{"formula": "Gd₃Sb₅O₁₂", "sg": "I4̄3m", "xc": "DFT (r2SCAN)", "1D u_rms(Gd) at 0 K [Å]": 0.033, "1D u_rms(Sb) at 0 K [Å]": 0.034, "1D u_rms(O) at 0 K [Å]": 0.059}
{"formula": "La₂O₂Se", "sg": "P6₃/mmc", "xc": "DFT (r2SCAN)", "1D u_rms(La) at 0 K [Å]": 0.033, "1D u_rms(O) at 0 K [Å]": 0.059, "1D u_rms(Se) at 0 K [Å]": 0.042}
{"formula": "CrH₂C₄PO₄", "sg": "Cmce", "xc": "r2SCAN+rVV10", "1D u_rms(Cr) at 0 K [Å]": 0.047, "1D u_rms(H) at 0 K [Å]": 0.153, "1D u_rms(C) at 0 K [Å]": 0.068, "1D u_rms(P) at 0 K [Å]": 0.060, "1D u_rms(O) at 0 K [Å]": 0.087}
{"formula": "2H-WTe₂", "xc": "r2SCAN+rVV10", "1D u_rms(W) at 0 K [Å]": 0.030, "1D u_rms(Te) at 0 K [Å]": 0.034}